* CsNiC2N2 [C2/m, no. 12]: r²SCAN formation energy 0.03 eV/atom
* Co2LiO3 [C2/m, no. 12]: r2SCAN+U volume 8.6 Å³/atom